Simulation summary

Task: estimate the HSE06 result for a Fe_Al center in w-aluminum nitride (remark: this method missed its lab check).
Answer: max. stable charge state q 1 e and lowest stable defect charge state -1 e

Task: estimate the PBEsol at r2SCAN's lattice result for N on O's site next to a vacancy of Al in α-Al2O3 [R-3c] (charge +4, C1 symmetry).
Answer: minimum N-O bond distance at the defect site 1.207 Å

Q: What does r2SCAN+rVV10 give for the band of the symmetric Hf-Cl stretch of Cl bonded to Hf (one mode per cell) at the reacting site after the step HfCl4 → HfCl3* + Cl* on bare aluminum (111) substrate (1.1 nm² cell) (remark: not checked against measurements; the product may have lower forms)?
A: The absolute IR intensity A per cell (E-field perpendicular to the surface) is 15 km/mol.

Task: estimate the HISS result for In on Si's site with added H near the interface of HfO2/SiO2 on Si0.75Ge0.25(001) strained to Si (3.0 Å into the Si0.75Ge0.25 from interface 1, the upper (001) face of Si0.75Ge0.25 against SiO2) (remark: one site in one model; not checked against measurements).
Answer: final-minus-initial energy of the passivation reaction, exchanging atoms with molecular H₂, at E_F = E_v + E_g/2 of Si₀.₇₅Ge₀.₂₅ 0.31 eV

Task: estimate the RPBE result for Co-vacancy-assisted migration of Co-site Mg in hcp cobalt [P6₃/mmc] (path: the lowest for long-range travel) (remark: a rival form or path lies close; this method missed its lab check).
Answer: energy barrier to migration with the cell volume changed hydrostatically by -1.5% 1.016 eV, energy barrier to migration with the cell volume changed hydrostatically by +1.5% 0.955 eV, diffusion barrier at -2% equibiaxial strain in the (001) plane 1.002 eV, diffusion barrier at +2% equibiaxial strain in the (001) plane 0.963 eV, diffusion barrier for the most favourable orientation under uniaxial [100] loading, strain -1% 0.950 eV and diffusion barrier for the most favourable orientation under uniaxial [100] loading, strain +1% 0.951 eV

Q: What does rev-vdW-DF2 give for Ru(CH₃C(CH₂)CC(CH₂)CH₃)* on Ru(10-11)?
A: The nearest-neighbor distance from adsorbate Ru to surface Ru is 2.42 Å, the closest C(ads)–Ru(surf) contact is 2.08 Å, the closest H(ads)–Ru(surf) contact is 2.00 Å, the Ru–C bond length in the adsorbate is 2.41 Å, the Ru–H bond length in the adsorbate is 1.98 Å and the longest C-H bond length in the adsorbate is 1.16 Å.

Q: What does LAK on r2SCAN geometries give for a Zn atom (bonded to 4 O; 2.79 Å from the defect) at interstitial H (charge -1; as H on metal; nearest metals Zn at 1.6 Å, In at 1.9 Å, Zn at 2.7 Å, Zn at 2.8 Å and Zn at 2.8 Å) in amorphous In-Zn-O with In:Zn = 1:2 (remark: such values missed their lab check; a learned potential made the glass; the structure isn't a minimum in HSE06; usually not the lowest form at this charge)?
A: The ⁶⁷Zn NMR quadrupolar coupling parameter C_Q is -18.4 MHz.

Task: estimate the r2SCAN+rVV10 result for the reaction O-H* + HfCl4 → O-HfCl3* + HCl at a full inhibitor layer of 1,2,4-triazole (bound by triazole + OH* → C2H2N3* + H2O; 3.4 per nm²) on amorphous SiO₂ with 4.1 OH/nm² (1.45 nm² cell) (remark: one patch of a glass that a learned potential made; the slab has a lower form).
Answer: Bader charge of the reacting O atom at the transition state -1.51 e, Bader charge of the reacting H atom at the transition state 0.46 e, Bader charge of the reacting Hf atom at the transition state 2.50 e and Bader charge of the reacting Cl atom at the transition state -0.49 e

Task: estimate the optB88-vdW//rev-vdW-DF2 result for the elementary step *AlH₃Cl + *WO₂Cl → *WHO₂Cl + *AlH₂Cl on the W(110) surface (remark: the same calculation in rev-vdW-DF2 missed its lab check).
Answer: activation energy relative to the separately adsorbed reactants 0.48 eV

Task: estimate the r2SCAN result for interstitial H next to interstitial O in bixbyite In2O3 [Ia-3] (charge +1, C1 symmetry, atom: the defect's O, with 1 H, 1 O and 2 In as neighbours).
Answer: ω_E (stiffest axis, all other atoms clamped) 683 1/cm, middle principal Einstein frequency of the atom with the rest of the lattice held fixed 511 1/cm and single-atom vibrational frequency in the softest direction with all other atoms frozen 267 1/cm

Q: What does harmonic transition-state theory on rev-vdW-DF2 give for the reaction CH2NH2* → CH2NH* + H* on Ni/Si-terminated NiSi(111) (remark: this method missed its lab check on barriers)?
A: The decadic logarithm of the forward rate coefficient in s⁻¹ at 200 °C is 7.3, the decadic logarithm of the forward rate coefficient in s⁻¹ at 300 °C is 8.2, the decadic logarithm of the forward rate coefficient in s⁻¹ at 400 °C is 8.9 and the log10 k_b (s⁻¹ per site, unit coverages) at 300 °C is 2.3.

Q: What does r2SCAN-D4//ωB97X-D3(BJ) give for gaseous (CF3)2CHOH (name: hexafluoroisopropanol) (remark: not checked against measurements)?
A: The AEA with rearrangement upon electron attachment is 0.43 eV and the anion vertical detachment energy (after anion rearrangement) is 4.12 eV.

Q: What does rev-vdW-DF2 give for the reaction AlClI2* → AlI2* + Cl* on Al-terminated γ-TiAl(110)?
A: The Al–Cl distance in the transition state, breaking bond is 3.19 Å, the transition-state imaginary-mode wavenumber with immobile slab atoms, sign dropped is 53 1/cm, the total net Bader charge of the adsorbed species in the TS geometry is -1.50 e and the E_ZPE(TS) − E_ZPE(IS) is -0.01 eV.

Q: What does r2SCAN+rVV10 give for polar orthorhombic (Pca21) HfO₂ with Er on 12.5% of the cation sites and compensating vacancies on 3.12% of the O sites (stress-free, one quasi-random Hf28Er4O62 cell, uniform polarization reversal with the polar and spacer layers swapping roles) (remark: 4f levels left out)?
A: The average volume per cation in the transition-state structure is 33.79 Å3 and the calculated E_gap (at the transition state) is 4.43 eV.

Task: estimate the binary-encounter-Bethe (BEB) theory on Hartree-Fock orbitals with an ωB97M-V threshold result for gaseous Nb(O)H (name: hydridooxoniobium) (remark: not checked against measurements; Hartree-Fock's electronic state may differ from DFT's).
Answer: total electron ionization cross section at 50 eV 6.68 Å², total electron ionization cross section at 70 eV 6.95 Å², total electron ionization cross section at 100 eV 6.75 Å², total electron ionization cross section at 200 eV 5.41 Å², total electron ionization cross section at 500 eV 3.23 Å² and total electron ionization cross section at 1000 eV 1.97 Å²

Task: estimate the HSE06 ΔSCF on r2SCAN+rVV10 geometries result for a C atom (bonded to 2 C and N) of intact adsorbed aniline on amorphous HfO2 with 6.7 F per nm² (coverage 0.84 per nm²) (remark: not checked against measurements; one small patch, and a learned potential made the glass; the surface is metastable, as it has a lower form).
Answer: C 1s binding energy minus that of C attached to N and 2 C in gas-phase C₆H₅NH₂ 0.76 eV

Task: estimate the r2SCAN result for a free-standing 0.74 nm thick (111) film of cubic nickel monoaluminide (NiAl) [Pm-3m] (9 atomic layers, both faces Al-terminated, with 7.1 O atoms/nm² adsorbed in an ordered layer on the top face) (remark: this method missed its lab check on elements' work functions).
Answer: average work function of the top and bottom surfaces 3.91 eV

Task: estimate the harmonic transition-state theory on optB88-vdW//rev-vdW-DF2 result for the reaction NH3* → NH2* + H* on Ir(111) precovered with 1.9 (MeCp) per nm² (1.61 nm² cell) (remark: the same calculation in rev-vdW-DF2 missed its lab check on clean surfaces' barriers).
Answer: decadic logarithm of the forward rate coefficient in s⁻¹ at 200 °C 4.0, decadic logarithm of the forward rate coefficient in s⁻¹ at 300 °C 5.5, decadic logarithm of the forward rate coefficient in s⁻¹ at 400 °C 6.6 and log10 k_b (s⁻¹ per site, unit coverages) at 300 °C 6.9

Task: estimate the r2SCAN result for an In atom (with a share of the trapped electrons; neighbours O at 2.09, 2.13, 2.31 and 2.32 Å; nearest metal Zn at 2.60 Å; 4.65 Å from the defect) at interstitial H (charge -1; as a hydroxyl; nearest metals Zn at 2.4 Å, Zn at 2.5 Å, Zn at 2.6 Å, Ga at 2.6 Å and Zn at 3.0 Å) in amorphous indium gallium zinc oxide with an atomic ratio of In:Ga:Zn = 1:3:6 (remark: a learned potential made the glass; metals trap two of the electrons, and in HSE06 such forms are almost never as stable as charge +1; includes a lasting rearrangement of the glass).
Answer: s-electron gain inside the atomic sphere vs. the same atom with no defect 0.20

Task: estimate the HSE06-D3(BJ)//r2SCAN+rVV10 result for the etch step (*Si)2(*SiCl)SiCl + Cl2(g) → (*Si)(*SiCl)SiCl2 + *SiCl (Cl2 breaking the Si-Si back bond) on (2×1)-reconstructed Si(100) carrying one Cl on every dimer atom (1.18 nm² cell) (remark: not checked against measurements).
Answer: initial-state adsorption energy E_ads (negative values indicate binding) -0.16 eV and reaction energy ΔE_r from the isolated reactants to the product -1.46 eV

Task: estimate the ωB97M-V//ωB97X-D3(BJ) result for gaseous SnMe3(O2CH) (name: (formato)trimethyltin) (remark: not checked against measurements).
Answer: vertical IP 10.05 eV, AIE 8.60 eV, AEA with rearrangement upon electron attachment 0.05 eV and anion vertical detachment energy (after anion rearrangement) 2.02 eV

Task: estimate the B2GP-PLYP-D3(BJ)//ωB97X-D3(BJ) result for the gas-phase dissociation LaEtCl2 → LaCl2 + C2H5 (remark: not checked against measurements).
Answer: BDE at 0 K 2.65 eV

Task: estimate the r2SCAN-D4//ωB97X-D3(BJ) result for the gas-phase dissociation Si(NMe2)(OMe)2 → Si(NMe2)(OMe) + OCH3 (remark: not checked against measurements).
Answer: BDE at 0 K 2.80 eV

Task: estimate the RPBE//rev-vdW-DF2 result for the reaction MoBr4(g) + 2 H2O(g) → Mo(s) + O2(g) + 4 HBr(g) (remark: this method missed its lab check, putting depositions too far uphill).
Answer: electronic reaction energy ΔE_r 5.76 eV, ΔG_rxn (200 °C, each gas at 1 bar) 4.24 eV, ΔG_rxn (300 °C, each gas at 1 bar) 4.01 eV and ΔG_rxn (400 °C, each gas at 1 bar) 3.78 eV